At the vdW-DF-cx level, the CdHgAsI (11-20) surface (R3m) (thickness t = 6.7 Å) shows a theoretical Eg (direct) of 1.756 eV. According to DFT (r2SCAN), the InAlSb2 (11-20) surface (R3m) (thickness t = 4.5 Å) has a theoretical energy band gap of 1.50 eV. According to rVV10, a neutral vacant Mg site in β-magnesium chloride (+1% biaxial strain in the (0001) plane, 72-atom supercell) has an average outward displacement of the defect's nearest neighbors of -0.001 Å and a largest host-atom relaxation distance of 0.053 Å. According to rSCAN, a neutral Cr-on-Zr antisite in HfZrCrN3 (P3m1) (24-atom supercell) has a DOS within ~0.4 eV of EF of 0.335 states/eV per atom, an electron spin polarization in an energy window around EF of 13.36 %, a net spin magnetisation per cell of 13.09 μB and a highest spin magnetic moment among all atomic sites of 3.112 μB. According to DFT-PBE, the (110) surface of rock-salt TiC (Fm-3m) (10.7 Å film) has an electron work function of 4.04 eV. Experimentally, the (110) surface of TiC (Fm-3m) has a work function of 3.7 eV ((110) face). At the hybrid DFT (HSE06) level, P incorporated on the Se sublattice (site 3 of 3) in a sheet of W2MoS3Se3 (16.7% P substitution) shows a theoretical widest band gap in the vicinity of the Fermi level of 2.069 eV and a theoretical E_gap (HOMO-LUMO) of 0.000 eV. At the PET-OMat-S (machine-learned potential) level, the Ta2V3Si (10-10) surface (P63/mmc) (thickness t = 8.4 Å) shows a γ_surf of 2.60 J m-2. At the DFT-PBEsol level, Tl2AlInSe4 (I-42m) shows a formation energy from the elements of -0.59 eV/atom. According to PET-OMat-S (machine-learned potential), the NaCl-type tin selenide (001) surface (thickness t = 12.0 Å) has a γ_surf of 0.06 J m-2. According to DFT-PBEsol, GeSi2C2Sn (Cm) has a formation energy from the elements of 0.32 eV/atom. At the DFT-PBE level, Ca2Y2CAs2 (P-6m2) (remark: doubtful: the average over energy may be far from the value at the Fermi level itself, and can even change the other way) shows a DOS within ~0.4 eV of EF of 0.179 states/eV per atom. At the DFT (r2SCAN) level, a neutral Li interstitial defect in B1 magnesium oxide (supercell of 54 atoms, under magnesium-rich conditions) (remark: doubtful: it includes the strain energy of another functional's geometry) shows an energy of formation of 5.30 eV. According to DFT-PBE, the HgSnNP (11-20) surface (P3m1) (thickness t = 7.9 Å) has a theoretical Eg (direct) of 0.770 eV. At the DFT-PBEsol level, Ga incorporated on the Si sublattice in GeSiCSn (R3m) (1/7 substitution) shows a lattice parameter a of 3.716 Å, a c lattice constant of 18.57 Å, a mean dopant–nearest-neighbour distance of 2.025 Å and a change in cell volume per atom of 0.378 %. According to SevenNet-l3i5 (machine-learned potential), HfCoNiSi2 (I-4m2) has a mean atomic volume of 13.5 Å3/atom. At the HSE06@PBE level, Hf3Zr2S10 (P-3m1) shows a theoretical widest band gap in the vicinity of the Fermi level of 1.631 eV and a theoretical E_gap (HOMO-LUMO) of 1.631 eV. According to DFT-PBE, Ga incorporated on the Si sublattice (site 1 of 4) in Sn3Ge3Si4 (Imm2) (25% Ga substitution) has a theoretical E_gap (HOMO-LUMO) of 0.000 eV. According to optB88-vdW, the CoPd (110) surface (Pmmm) (thickness t = 4.2 Å) (remark: doubtful: it includes the strain energy of another functional's geometry) has a γ_surf of 1.81 J m-2. According to DFT-PBE, LaYAl2O6 (R32) has a theoretical widest band gap in the vicinity of the Fermi level of 4.574 eV and a theoretical E_gap (HOMO-LUMO) of 4.574 eV. At the HSE06@PBE level, a neutral Se-on-Te antisite in W2Se3Te (P3m1) (24-atom cell) shows a theoretical widest band gap in the vicinity of the Fermi level of 1.321 eV and a theoretical E_gap (HOMO-LUMO) of 1.321 eV. At the DFT-PBEsol level, the Co5Pt (001) surface (P2/m) (thickness t = 6.1 Å) shows a DOS within ~0.2 eV of EF of 1.410 states/eV per atom, an electron spin polarization in an energy window around EF of -78.24 % and a highest spin magnetic moment among all atomic sites of 1.913 μB. According to r2SCAN+D3(BJ)-ATM, a 2D form of WSSe (Pm) (3L) (remark: doubtful) has an E_vac − E_CBM of 3.44 eV. According to DFT-PBE, the HfZrN2 (110) surface (P4/mmm) (thickness t = 9.1 Å) has an electron work function of 2.23 eV. According to PET-OMat-S (machine-learned potential), Ni2GaSb (Pmn21) has a shear modulus (VRH average) of 34.04 GPa and a Hill-averaged Young's modulus of 91.52 GPa. According to DFT-PBE, a neutral Se-on-Pb antisite in rock-salt lead selenide (32-atom supercell) has an average outward displacement of the defect's nearest neighbors of -0.055 Å and a largest host-atom relaxation distance of 0.055 Å. At the DFT (LDA) level, the Cd2Zn3S3Se2 (11-20) surface (R3m) (thickness t = 3.9 Å) shows an E_vac − E_VBM of 6.14 eV. At the DFT-PBE level, the δ-titanium nitride (110) surface (thickness t = 10.5 Å) shows an electron work function of 3.15 eV. Experimentally, TiN (Fm-3m) has a work function of 3.74 eV. At the PET-OMat-S (machine-learned potential) level, the TaSiC2 (11-20) surface (R3m) (thickness t = 6.4 Å) shows a γ_surf of 1.88 J m-2. According to MACE-MPA-0 (machine-learned potential), Co4HfZrSi3Ge (Amm2) has a shear modulus (VRH average) of 91.26 GPa, a Hill-averaged Young's modulus of 234.4 GPa, a maximum zone-centre vibrational frequency of the computational cell of 445.9 1/cm and an alloy formation enthalpy from the Cmmm parent compounds Co4HfZrSi4 and Co4HfZrGe4 of 0.411 meV per atom. According to DFT-PBE, the KO3Cl (100) surface (Pnma) (thickness t = 20.7 Å) has an E_vac − E_CBM of 1.17 eV. According to SevenNet-0 (machine-learned potential), the (110) surface of TaWO4 (I41md) (7.4 Å film) has a γ_surf of 0.97 J m-2. According to DFT (r2SCAN), Sn incorporated on the Al sublattice in YInScAlO6 (R3) (1/4 substitution) has a theoretical widest band gap in the vicinity of the Fermi level of 3.516 eV and a theoretical E_gap (HOMO-LUMO) of 0.000 eV.